PBE+U predicts that FeKTe2 (C2/c, No. 15) ((010) plane strained biaxially by -1.5%) has a net magnetic moment μ of 0.0 μB/atom.
r²SCAN gives ZrVN2 (P4/mmm) (at 2.5 GPa) a net magnetic moment μ of 0.5 μB/atom.